At the RPBE//rev-vdW-DF2 level, CH$_{3}$CH$_{2}$C on Si-terminated Mo$_{3}$Si(110) (remark: the same calculation in rev-vdW-DF2 missed its lab check) shows a formation energy w.r.t. CH$_{4}$(g) + H$_{2}$(g) of 3.22 eV.